DFT results

compound  space group  theory  result
tetragonal Ba3SiO5 (tribarium silicate)  I4/mcm, #140  HSE06  electronic permittivity 3.38
monoclinic MgTi4N5  C2/m, #12  r²SCAN  shear modulus 197 GPa; Young's modulus 475 GPa